Computed values

Crystal & Symmetry & System & Theory & Remark & Result \\
\hline
ordered Ta₀.₅Nb₀.₅Au₄Ag & #123 & -1.5% strain applied along the [001] axis & DFT (PBEsol) & doubtful & energy relative to the unstrained cell 0.481 meV/atom \\
moganite (SiO₂) & #15 & +3% strain applied along the [100] axis & BKS (force field) & doubtful & energy relative to the unstrained cell 3.981 meV/atom; uniaxial stress, positive in tension 3.584 GPa \\
Cr6IrRh & Pm-3 & +2% biaxial strain in the (001) plane & PET-OMat-S (machine-learned potential) & - & energy relative to the unstrained cell 12.48 meV/atom; mean in-plane stress, positive in tension 7.620 GPa \\
GeBiSbTe₄ & #8 & biaxially strained by -3.6% in the (100) plane, cell otherwise fixed & rev-vdW-DF2 & - & energy relative to the unstrained cell 25.07 meV/atom; mean in-plane stress, positive in tension -3.447 GPa \\
intermetallic Ti₅Co₆Ni & #71 & under +0.75% shear between [010] and [100] & EAM (force field) & doubtful: it relaxed to a cell whose proportions differ from the given one's by over 8% & energy relative to the unstrained cell 0.234 meV/atom; shear stress 0.725 GPa \\
WPtNi2Al4 & R3m & +2.25% uniaxial strain along [11-20] & PET-OMAD-S (machine-learned potential) & - & energy relative to the unstrained cell 2.112 meV/atom; uniaxial stress, positive in tension 2.471 GPa \\
intermetallic Rh₃Ni₇ & #12 & (100) plane strained biaxially by -2% & DFT (PBEsol) & doubtful & energy relative to the unstrained cell 13.24 meV/atom \\
intermetallic Ti₄CoCu₈Al₃ & #123 & (001) plane strained biaxially by -0.8% & r2SCAN meta-GGA & doubtful & energy relative to the unstrained cell 0.668 meV/atom; mean in-plane stress, positive in tension -1.116 GPa \\